Simulation summary

Calculations on Ca2PdN2 in Immm with HSEsol yield a computed min. direct gap of 2.10 eV and a D_calc of 4.86 g cm⁻³.

Calculations on triclinic Na₂NiCoO₄ in P1̄ with DFT (r2SCAN) (remark: the magnetic order is undecided) yield a net spin moment of 0.0 μ_B/atom.

Calculations on orthorhombic Ti₉Ni₇ in Amm2 (no spin) with DFT (r2SCAN) yield a D_calc of 6.29 g cm⁻³, a cohesive energy E_c of 4.91 eV atom⁻¹ and a density of states at the Fermi energy of 1.129 per eV per atom.

With DFT (PBE), we obtain for tetragonal LaScIr in P4/nmm a D_calc of 8.65 g cm⁻³, a ΔE vs. competing phases of 9 meV/atom, a cohesive energy E_c of 5.92 eV atom⁻¹ and a density of states at the Fermi energy of 1.26 per eV per atom.